Computed values

PBEsol run on trigonal PbSn2Se2Te (11-20) [P3m1, No. 156], 4.3 Å film finished: EA = 3.58 eV
r2SCAN run on orthorhombic RbAgH2Br4 (010) [I222, No. 23], 12.1 Å film finished: EA = 2.52 eV
HSE06 run on orthorhombic Cu2SiSeTe2 (010) [Cmc21, No. 36], 3.5 Å film finished: EA = 3.46 eV
PBEsol run on orthorhombic PbO2 (001) [Pnma, No. 62], 14.1 Å film (remark: doubtful: the cells may differ in a second way, such as a distortion that only some of them made, so their differences needn't come from the stated change) finished: EA = 7.78 eV